Computed values

the aqueous cleavage of the Si-Ge bond of SiH(OH)2-GeH3 (a cluster model of SiGe) by water, 3 further explicit waters, in pure water, associative path / ωB97M-V/C-PCM//B3LYP-D4 (remark: this method missed its lab check) / Gibbs energy of the reactant complex relative to the separated reactants (25 °C) 10.5 kJ/mol / Gibbs energy of the first intermediate relative to the separated reactants (adduct, 25 °C) 55.1 kJ/mol / Gibbs energy of the second transition state relative to the separated reactants (Si-Ge breaks, 25 °C) 79.4 kJ/mol / Gibbs energy of the second intermediate relative to the separated reactants (with the bond broken and a new group on the center, 25 °C) 75.1 kJ/mol / Gibbs energy of the third intermediate relative to the separated reactants (with the bond broken and a new group on the center, 25 °C) 59.0 kJ/mol / Gibbs energy of the product complex relative to the separated reactants (25 °C) -86.6 kJ/mol
aqueous cleavage of the Ti-N bond of Ti(NH2)3-NHTi(NH2)3 (a cluster model of a nitrogen-rich nitride of Ti) by HO2⁻ (keeping its O-O bond), 3 extra explicit H2O, [etchant] = 1 M, direct route, no adduct / ωB97M-V/C-PCM//B3LYP-D4 (remark: this method missed its lab check; includes the metal's uptake of water; the metal may hold too few waters; forms with a further bridge, which can be much lower, were left out) / Gibbs energy of the reactant complex relative to the separated reactants (25 °C) -229.9 kJ/mol / Gibbs energy of the transition state relative to the separated reactants (Ti-O forms and Ti-N breaks, 25 °C) -216.9 kJ/mol / Gibbs energy of the product complex relative to the separated reactants (25 °C) -297.3 kJ/mol
bond-cleaving attack of water, assisted by ethylenediamine (en), on the Si–N bond of the Si3N4 cluster model Si(NHSiH₃)₃-NH₂ in the aqueous phase, 3 additional explicit water molecules, 1 M etchant, associative mechanism / LC-ωPBE-D3(BJ)/SMD//B3LYP-D4 (remark: this method missed its lab check) / Gibbs energy of the reactant complex relative to the separated reactants (25 °C) 17.1 kJ/mol / Gibbs energy of the first transition state relative to the separated reactants (Si-O forms and H transfer, 25 °C) 60.0 kJ/mol / Gibbs energy of the first intermediate relative to the separated reactants (adduct, 25 °C) 53.1 kJ/mol / Gibbs energy of the second transition state relative to the separated reactants (H transfer, 25 °C) 55.8 kJ/mol / Gibbs energy of the second intermediate relative to the separated reactants (adduct, 25 °C) 14.3 kJ/mol / Gibbs energy of the product complex relative to the separated reactants (25 °C) -45.8 kJ/mol
cleavage of the Si–Si bond in the Si cluster model Si(OH)₃-SiH₃ by aqueous HF₂⁻, 2 additional explicit water molecules, 1 M etchant, associative mechanism / r2SCAN-D4/SMD//B3LYP-D4 (remark: this method missed its lab check) / Gibbs energy of the reactant complex relative to the separated reactants (25 °C) 0.0 kJ/mol / Gibbs energy of the first transition state relative to the separated reactants (Si-F forms, 25 °C) 45.2 kJ/mol / Gibbs energy of the intermediate relative to the separated reactants (adduct, 25 °C) 23.9 kJ/mol / Gibbs energy of the second transition state relative to the separated reactants (Si-Si breaks and H transfer, 25 °C) 52.3 kJ/mol / Gibbs energy of the product complex relative to the separated reactants (25 °C) -113.0 kJ/mol
the aqueous cleavage of the Ge-O bond of GeF3-OSiH3 (a cluster model of SiGe's oxide) by OH⁻, 3 further explicit waters, etchant at 1 mol/L, associative path / PBE0-D3(BJ)/SMD//B3LYP-D4 (remark: this method missed its lab check) / Gibbs energy of the reactant complex relative to the separated reactants (25 °C) 40.5 kJ/mol / Gibbs energy of the first intermediate relative to the separated reactants (adduct, 25 °C) -110.8 kJ/mol / Gibbs energy of the second transition state relative to the separated reactants (Ge-O forms, 25 °C) -93.5 kJ/mol / Gibbs energy of the second intermediate relative to the separated reactants (adduct, 25 °C) -108.5 kJ/mol / Gibbs energy of the third transition state relative to the separated reactants (2 H transfers, 25 °C) -81.7 kJ/mol / Gibbs energy of the third intermediate relative to the separated reactants (adduct, 25 °C) -91.2 kJ/mol
Sn-O bond breaking (Sn-oxo resist model cluster: Sn(OH)₃-OSn(OH)₂CH₃, reagent: H₃PO₄, solvent: water), pathway with the entering group first bound to the metal, at 1 M etchant with 3 more explicit waters / ωB97M-V/C-PCM//B3LYP-D4 (remark: this method missed its lab check; includes the metal's uptake of water; the metal may hold too few waters; forms with a further bridge, which can be much lower, were left out) / Gibbs energy of the reactant complex relative to the separated reactants (25 °C) -24.7 kJ/mol / Gibbs energy of the first transition state relative to the separated reactants (Sn-O forms, 25 °C) -27.0 kJ/mol / Gibbs energy of the intermediate relative to the separated reactants (with the bond whole and a new group other than water on the metal, 25 °C) -84.2 kJ/mol / Gibbs energy of the product complex relative to the separated reactants (25 °C) -33.3 kJ/mol
cleavage of the Ga–O bond by aqueous OH⁻ in the GaF₂(H₂O)-OGa(OH)₂(H₂O) cluster model of Ga₂O₃, hydrolysis in 1 M etchant with 3 extra explicit solvent waters / LC-ωPBE-D3(BJ)/SMD//B3LYP-D4 (remark: this method missed its lab check; includes the metal's uptake of water; the metal may hold too few waters; forms with a further bridge, which can be much lower, were left out) / Gibbs energy of the reactant complex relative to the separated reactants (25 °C) -62.2 kJ/mol / Gibbs energy of the transition state relative to the separated reactants (Ga-O breaks, 25 °C) -33.3 kJ/mol / Gibbs energy of the product complex relative to the separated reactants (25 °C) -45.8 kJ/mol
the aqueous cleavage of the In-O bond of In(OH)2(H2O)-OGa(OH)2(H2O) (a cluster model of an oxide of In, Ga, Zn or Sn, such as IGZO or ITO) by HF2⁻, 3 further explicit waters, etchant at 1 mol/L, a path on which the metal first binds the new group / ωB97M-V/SMD//B3LYP-D4 (remark: this method missed its lab check; includes the metal's uptake of water; the metal may hold too few waters; forms with a further bridge, which can be much lower, were left out) / Gibbs energy of the reactant complex relative to the separated reactants (25 °C) -55.6 kJ/mol / Gibbs energy of the first transition state relative to the separated reactants (In-F forms and In-O breaks, 25 °C) -28.3 kJ/mol / Gibbs energy of the first intermediate relative to the separated reactants (with the bond whole and a new group other than water on the metal, 25 °C) -71.8 kJ/mol / Gibbs energy of the second transition state relative to the separated reactants (In-F forms, 25 °C) -38.9 kJ/mol / Gibbs energy of the second intermediate relative to the separated reactants (with the bond whole and a new group other than water on the metal, 25 °C) -80.5 kJ/mol / Gibbs energy of the third transition state relative to the separated reactants (In-O breaks, 25 °C) -36.5 kJ/mol